First-principles data

Li2TaSbO6 (space group R3) / PBEsol / computed band gap Eg: 3.12 eV
GaInS2 (space group No. 186) / optB88-vdW / computed band gap Eg: 0.70 eV